DFT results

PBEsol gives the orthorhombic CaPtGa2 (010) surface [Cmcm, #63] (15.1-Å-thick slab) a density of states within about 0.2 eV of the Fermi level of 0.527 states/eV per atom.

vdW-DF3-opt1 gives tetragonal In2PbF4 [I4/mmm, #139] a volume of 18.7 Å³ per atom.

HSE06 gives tetragonal Hf5SnSb2 [I4/mcm, #140] (remark: doubtful: it includes the strain energy of another functional's geometry) an energy of formation of -0.54 eV per atom.

PBEsol predicts that a neutral interstitial lithium atom (Li_i) in orthorhombic In2GaAl2As5 [Imm2, #44] (30-atom simulation cell, with respect to the elemental phases) (remark: doubtful) has a defect formation energy of 0.03 eV.